DFT results

According to rev-vdW-DF2, the elementary step P(CH3)3* + * → P(CH3)2* + CH3* on Cu(111) (remark: this method missed its lab check) has an activation barrier relative to the adsorbed reactant of 1.66 eV and an E_a,app (from the gas-phase reactant) of 0.20 eV.

According to rev-vdW-DF2, the reaction SiBrI2* → SiBrI* + I* on Si-terminated hexagonal MoSi2(10-11) (remark: this method missed its lab check; the surface itself rearranges) has an activation barrier relative to the adsorbed reactant of 0.09 eV.

At the r²SCAN+rVV10//rev-vdW-DF2 level, the H-transfer step from adsorbed CH3NC to the Mo(110) surface, CH3NC* → CH2NC* + H* (remark: the same calculation in rev-vdW-DF2 missed its lab check) shows an activation barrier relative to the adsorbed reactant of 0.99 eV.

According to r²SCAN+rVV10//rev-vdW-DF2, the surface reaction CCHCHCHCHC_ads → CHCHCHCHC_ads + C_ads over Ir(111) (remark: the same calculation in rev-vdW-DF2 missed its lab check) has an activation barrier relative to the adsorbed reactant of 2.11 eV.

According to optB88-vdW//rev-vdW-DF2, the reaction CpH* → (Cp)* + H* on Rh(111) precovered with 7.9 CO per nm² (1.01 nm² surface supercell) (remark: the same calculation in rev-vdW-DF2 missed its lab check on clean surfaces' barriers) has an activation barrier relative to the adsorbed reactant of 0.35 eV, an E_a,rev (from separately adsorbed products) of 0.77 eV and a TS energy shift, covered minus clean surface, gas-referenced of 0.33 eV.

At the optB88-vdW//rev-vdW-DF2 level, CH2CHC* dissociation to CHCHC* and H* on the Mo/N termination of β-Mo2N(001) (remark: the same calculation in rev-vdW-DF2 missed its lab check; the program warned about an electronic state) shows an activation barrier relative to the adsorbed reactant of 1.58 eV.

According to rev-vdW-DF2, CH2OH* dissociation to CHOH* + H* on Si-terminated PtSi(011) (cell axes ordered b < a < c) (remark: this method missed its lab check; the barrier may be too low, as DFT didn't follow the whole path) has an activation barrier relative to the adsorbed reactant of 1.28 eV.

At the r²SCAN+rVV10//rev-vdW-DF2 level, the H-transfer step from adsorbed RuO3(OH) to the Ru(10-11) surface, RuO3(OH)* → RuO4* + H* (remark: the same calculation in rev-vdW-DF2 missed its lab check; a bond is so stretched that an adsorbate may be little more than its pieces; the barrier may be far too high, as the path may not begin at the reactant's lowest pose) shows an activation barrier relative to the adsorbed reactant of 1.42 eV.

According to r²SCAN+rVV10//rev-vdW-DF2, SiIOCH(CH2N(CH3)2)(CH3)* → SiOCH(CH2N(CH3)2)(CH3)* + I* on the Ni/Si-terminated NiSi(111) surface (remark: the same calculation in rev-vdW-DF2 missed its lab check) has an activation barrier relative to the adsorbed reactant of 0.04 eV.

According to RPBE//rev-vdW-DF2, the reaction SiH2Cl2* → SiH2Cl* + Cl* on Co/Si-terminated CoSi(100) precovered with 8.5 Cl per nm² (1.17 nm² surface supercell) (remark: the surface itself rearranges; it may split as it lands; the layer rearranges into a higher form than its reference, and a lower one may exist; the reactant is unbound in this method, so this means little) has an activation barrier relative to the adsorbed reactant of 4.25 eV.

According to r²SCAN+rVV10//rev-vdW-DF2, Hf(NH2)Cl(ads) → HfCl(ads) + NH2(ads) on mixed-terminated (Hf/N) HfN(100) (remark: the same calculation in rev-vdW-DF2 missed its lab check; the program warned about an electronic state) has an activation barrier relative to the adsorbed reactant of 1.63 eV.

At the rev-vdW-DF2 level, cyclo[CH2CH2CH2CH2CH2CH2]* → cyclo[CH2CH2CH2CH2CH2CH]* + H* on the Al-terminated (100) surface of RuAl (remark: this method missed its lab check) shows an activation barrier relative to the adsorbed reactant of 1.40 eV and an E_a,app (from the gas-phase reactant) of 0.97 eV.

According to rev-vdW-DF2, the reaction HCO* → CO* + H* on Si-terminated NbSi2(10-12) (remark: this method missed its lab check; the surface itself rearranges) has an activation barrier relative to the adsorbed reactant of 1.08 eV.

According to r²SCAN+rVV10//rev-vdW-DF2, CH3CH(CH3)NCH(ads) → CH3CH(CH3)N(ads) + CH(ads) on mixed-terminated (Al/Ni) NiAl(110) (remark: the same calculation in rev-vdW-DF2 missed its lab check) has an activation barrier relative to the adsorbed reactant of 1.08 eV.

At the r²SCAN+rVV10//rev-vdW-DF2 level, the reaction CH3N(C)CH2C(CH2)O* → CH3N(C)CH2C(CH)O* + H* on Ni(111) (remark: the same calculation in rev-vdW-DF2 missed its lab check) shows an activation barrier relative to the adsorbed reactant of 0.71 eV.

According to rev-vdW-DF2, the elementary step *WCl → *W + *Cl on W(110) (remark: this method missed its lab check) has an activation barrier relative to the adsorbed reactant of 0.47 eV.

At the optB88-vdW//rev-vdW-DF2 level, the reaction CHOH* → CH* + OH* on Al-terminated Al3Ti(110) (remark: the same calculation in rev-vdW-DF2 missed its lab check) shows an activation barrier relative to the adsorbed reactant of 0.01 eV.

At the RPBE//rev-vdW-DF2 level, COH* decomposition to OH* and C* over Si/Ti-terminated TiSi2(131) (C54 phase, a < b < c) (remark: the surface itself rearranges) shows an activation barrier relative to the adsorbed reactant of 0.37 eV.

At the RPBE//rev-vdW-DF2 level, the reaction Rh(CH3CH(CH2)CH3)F* → Rh(CH3CH(CH2)CH3)* + F* on Al/Rh-terminated RhAl(110) shows an activation barrier relative to the adsorbed reactant of 0.05 eV.

At the rev-vdW-DF2 level, splitting of chemisorbed CH3CH2CH2 into adsorbed CH3CH2CH and a hydrogen adatom on Si-terminated TaSi2(10-12) (remark: this method missed its lab check) shows an activation barrier relative to the adsorbed reactant of 0.76 eV.

At the RPBE//rev-vdW-DF2 level, the reaction Ta(N(CH3)2)4(NH2)* → Ta(HN(CH3)2)(N(CH3)2)3(NH)* on N-terminated ε-TaN(10-11) shows an activation barrier relative to the adsorbed reactant of 0.98 eV.

At the optB88-vdW//rev-vdW-DF2 level, the reaction CH2OH* → CH2* + OH* on Ru/Si-terminated CsCl-type RuSi(110) (remark: the same calculation in rev-vdW-DF2 missed its lab check) shows an activation barrier relative to the adsorbed reactant of 0.25 eV.

At the r²SCAN+rVV10//rev-vdW-DF2 level, the surface reaction CHNH2_ads → NH2_ads + CH_ads on Al3Ta(110), Al termination (remark: the same calculation in rev-vdW-DF2 missed its lab check) shows an activation barrier relative to the adsorbed reactant of 0.73 eV.

At the rev-vdW-DF2 level, the reaction COOH* → CO2* + H* on Si-terminated MnP-type RhSi(011) (axes b < a < c) (remark: this method missed its lab check) shows an activation barrier relative to the adsorbed reactant of 0.74 eV.